Calculated properties

1. CuAu-ordered Ga₂AsSb: PBEsol+D3(BJ)+SOC cell volume per atom 24.7 Å³/atom
2. SbS [P63/mmc]: r2SCAN cell volume per atom 22.6 Å³/atom